First-principles data

According to DFT-r2SCAN, the point defect Ta_Hf in HfO2 [#29] (μ_tot(q = -3) = 0 μB, μ_tot(q = -4) = 1 μB) (remark: from an extrapolated curve; such values missed their lab check) has a relaxation energy (charge -4, from the geometry of charge -3) of 0.87 eV and a Huang Rhys factor (charge -4, from the geometry of charge -3) of 45. At the HISS level, Sb on Si's site next to Se on Si's site in diamond cubic Si [Fd-3m] (net spin 0 μB at charge +1 and 1 μB at charge 0) (remark: it has rearranged away from the named sites; such values missed their lab check) shows a relaxation energy (charge +1, from the geometry of charge 0) of 0.04 eV, a Huang Rhys factor (charge +1, from the geometry of charge 0) of 2.0, an effective phonon energy (charge +1, along the +1/0 configuration coordinate) of 22 meV, a relaxation energy (charge 0, from the geometry of charge +1) of 0.04 eV, a Huang Rhys factor (charge 0, from the geometry of charge +1) of 1.8 and an effective phonon energy (charge 0, along the +1/0 configuration coordinate) of 22 meV. At the DFT-HSE06 level, N on Si's site in β-Si3N4 [P63/m] (net spin 1 μB at charge 0 and 0 μB at charge -1, in a metastable form at charge 0) (remark: such values missed their lab check) shows a relaxation energy (charge 0, from the geometry of charge -1) of 0.82 eV, a Huang Rhys factor (charge 0, from the geometry of charge -1) of 10, an effective phonon energy (charge 0, along the 0/-1 configuration coordinate) of 73 meV, a relaxation energy (charge -1, from the geometry of charge 0) of 0.91 eV, a Huang Rhys factor (charge -1, from the geometry of charge 0) of 10 and an effective phonon energy (charge -1, along the 0/-1 configuration coordinate) of 82 meV.